First-principles data

| crystal | case | method | remark | result |
|---|---|---|---|---|
| dication [Ga(C4H5NO2)(OH)(H2O)4]²⁺ in water | octahedral, singlet, ligand bound by 1 carbonyl O, protonated at amide N; ligand, in any protonation state: succinimidate | B3LYP-D4/C-PCM with no outer waters | - | bond distance d(O–H) for the H with the most positive atomic charge 0.973 Å; zero-point energy correction 542.8 kJ/mol; co-ordination number of the gallium centre 6 |
| a-In–Ga–Zn–O with cation ratio In:Ga:Zn = 5:1:6 | In atom (neighbours O at 2.12, 2.13, 2.15, 2.16 and 2.20 Å; nearest metal Zn at 3.05 Å; 2.19 Å from the defect) at an O vacancy (charge +2; the missing O was bonded to 1 In, 1 Ga and 2 Zn; nearest metals In at 2.2 Å, Zn at 2.6 Å, Zn at 2.8 Å, Ga at 2.9 Å and Zn at 3.0 Å) | LAK on r²SCAN geometries | such values missed their lab check, which had only other elements; a learned potential made the glass; the structure isn't a minimum in HSE06 | ¹¹⁵In NQCC (C_Q) 238 MHz; η (EFG) 0.29 |
| a 5-layer stack of MoS2 in AbA BcB CaC AbA CaC stacking | sites lettered from the bottom, anions in capitals | r²SCAN+rVV10 | not checked against measurements | average electrostatic potential at the atoms of layer 5 relative to those of layer 4 (layers numbered from the bottom) 45.7 mV; net electron transfer from layer 4 to the overlying layer 5 -1.69 ×10¹² cm⁻² |
| gas-phase reaction WO(NEt2)4 → WO(NEt2)3 + NEt2 | - | PBE0-D3(BJ) | not checked against measurements | bond dissociation enthalpy at 298 K 225.6 kJ/mol; reaction entropy ΔSr (298 K, 1 bar) 266 J/(mol K) |
| non-crystalline SiO2 with 4.1 surface OH groups per square nanometer | reaction [C4H9O3P]H* + MoO2Cl2 → [C4H9O3P]MoO2Cl* + HCl at a full inhibitor layer of butylphosphonic acid (bound by BuPO3H2 + OH* → PC4H10O3* + H2O; 3.4 per nm²), less one molecule per cell,, surface cell area 1.45 nm² | r²SCAN+rVV10 | not checked against measurements; a chelated product may be lower; one patch of a glass that a learned potential made; the slab has a lower form | ΔE, separated reactants → adsorbed products -0.69 eV; ΔEr for non-interacting reactants going to non-interacting products -0.18 eV |
| hydroxylated m-ZrO2(-111) at a bridging OH coverage of 4.5 nm⁻² | C atom (in C6H17N2OZr; bonded to 2 H, N and C; one of 2 alike) of the adsorbed product of the step O-Zr(NEtMe)3* + H2O → O-Zr(NEtMe)2(OH)* + HNEtMe (earlier: Zr(NEtMe)4 binds at O-H and loses NEtMe as HNEtMe), areal coverage of 0.75 per square nanometer | PBEsol ΔSCF on r²SCAN+rVV10 geometries | its lab check passed, but had no case like this; the product may have lower forms | C 1s core-electron binding energy (CEBE) from the adsorbate-free substrate's vacuum level on a scale anchored to one measured line 290.52 eV |
| the superlattice intrinsic stacking fault on (1 1 1) with displacement vector 1/3[-1 -1 2] in L12 Al3Li | - | PBEsol | not checked against measurements | stacking fault energy 0.109 J/m² |
| thermal ALD of Mo on Mo(110) using MoO2F2 and CO | doses: 10 Pa for 2 s then 100 Pa for 10 s, with 5 s purges | a mean-field microkinetic model on r²SCAN+rVV10//rev-vdW-DF2 (worse than guessing on published processes) | this model missed its lab check; saturation is unsure, as dense layers rebuild the surface; no growth of Mo, with solid C favoured; that may be false, as this functional puts deposition too far uphill; not yet steady | net number of Mo atoms deposited per unit area per cycle at 300 °C 0.0054 atoms/nm²; net number of Mo atoms deposited per unit area per cycle at 400 °C 0.0065 atoms/nm² |